First-principles data

## VTiSi4 (space group #38)
TPSS results
theoretical band-gap energy: 0.00 eV

## W6Mo (space group Fmmm)
GFN1-xTB (tight binding) results
remark: without LO-TO splitting
highest optical phonon frequency at Γ: 219 cm⁻¹